{"compound": "zinc-blende beryllium monoxide", "system": "under biaxial strain of -1.5% in the (001) plane", "method": "HSE06+BSE", "binding energy of the lowest direct exciton [eV]": 0.635, "energy of the lowest bright exciton [eV]": 8.925, "refractive index at 589 nm with excitons": 1.822, "expt.": "unstrained BeO (bromellite (wurtzite type), P63mc): refractive index 1.719 (at 589 nm); unstrained BeO (wurtzite, P63mc): exciton binding energy 175 meV"}
{"compound": "SiCl4", "space_group": "I-42m", "method": "HSE06+BSE", "binding energy of the lowest direct exciton [eV]": 2.877, "energy of the lowest bright exciton [eV]": 5.519, "refractive index at 589 nm with excitons": 1.665}
{"compound": "K3AgCl4", "space_group": "Cmmm", "method": "G0W0+BSE", "binding energy of the lowest direct exciton [eV]": 1.518, "refractive index at 589 nm with excitons": 1.704}
{"compound": "strontium metavanadate (SrV2O6)", "space_group": "C2/m", "system": "under biaxial strain of +2.4% in the (010) plane, other dimensions fixed", "method": "HSE06+BSE", "binding energy of the lowest direct exciton [eV]": 1.628, "energy of the lowest bright exciton [eV]": 2.677, "refractive index at 589 nm with excitons": 2.264}